{"formula": "Bi2Sb2Se3Te3", "sg": "R3m, No. 160", "case": "arsenic-on-tellurium substitution (site 2 of 3), 1/12 substitution", "xc": "r2SCAN+D3(BJ)", "lattice constant a [Å]": 4.184, "c lattice constant [Å]": 59.96, "average distance from the impurity site to the 3 nearest atoms [Å]": 2.740, "ΔV_atom/V_atom [%]": -1.833}